Computed values

| Crystal | Space group | Functional | Result |
|---|---|---|---|
| LiLu<sub>2</sub>CH<sub>3</sub> | P6<sub>3</sub>/mmc | r2SCAN | volume 12.1 Å³/atom |
| ordered BeGe<sub>0.5</sub>Si<sub>0.5</sub>N<sub>2</sub> | Pc | HSE06 | calculated band gap 6.10 eV |